First-principles data

Mg₃Rh₂Cu [Cmmm, no. 65] by r2SCAN → cell volume per atom 14.8 Å^3/atom
Mn₅Ga₈ [R3m, no. 160] by r2SCAN → formation enthalpy -0.09 eV per atom
PdThTe₂ [P3m1, no. 156] by rev-vdW-DF2 → formation enthalpy -0.94 eV per atom
Ca₂FePdO₆ [P2₁/c, no. 14] by r2SCAN → modulus of elasticity in shear 61 GPa, modulus of elasticity in tension 164 GPa
Li₄ZnN₂ [R-3m, no. 166] by AFQMC on cohesion (with the RPA's size correction) → E_coh (AFQMC) 2.99 eV per atom, correlation fraction of the cohesive energy (E_coh^corr/E_coh) 52.2 %
MnPtF₆ [R-3, no. 148] by derived from the RPA on the spins' coupling (on r2SCAN+U's orbitals) → RPA energy of the ferromagnetic state relative to the most stable antiparallel order -0.8 meV per magnetic atom
MgCrF₆ [R-3, no. 148] by r2SCAN+U → formation enthalpy -3.11 eV per atom
A-site-ordered perovskite Cu₃Mn₄ThO₁₂ by r2SCAN → largest site-resolved magnetic moment 2.95 μB, saturation magnetization 0.65 T, magnitude of the spin polarization at the Fermi level 100 % [measured: saturation moment per atom 0.47 μB (perovskite-like, powder, neutron diffraction)]
Sr₂GdMoO₆ [P2₁/c, no. 14] by HSE06 (remark: the magnetic order is undecided) → largest site-resolved magnetic moment 6.85 μB, saturation magnetization 0.66 T, energy of the lowest non-ferromagnetic order relative to the ferromagnetic state -1 meV per magnetic atom
H₆SiC₃ONF₅ [Pnma, no. 62] by diffusion Monte Carlo on cohesion (with LDA's fixed nodes) → DMC atomization energy per atom 4.23 eV per atom
Fe₃Au [Pm-3m, no. 221] by r2SCAN → largest site-resolved magnetic moment 3.02 μB, saturation magnetization 1.89 T, magnitude of the spin polarization at the Fermi level 75 %, energy of the lowest non-ferromagnetic order relative to the ferromagnetic state 150 meV per magnetic atom
Ti₆TlSb [Amm2, no. 38], NSP calculation by r2SCAN → computed band-gap energy 0.00 eV